Computed values

At the SevenNet-l3i5 (machine-learned potential) level, HfTi<sub>3</sub>O<sub>8</sub> (I-42m) shows a volume of 10.4 Å³ per atom.
According to PET-MAD-S 1.6 (machine-learned potential), the neutral Hf vacancy in Hf<sub>3</sub>ZrN<sub>4</sub> (Pm-3m) (32-atom cell, from the pure elements) has a defect formation energy of 1.81 eV.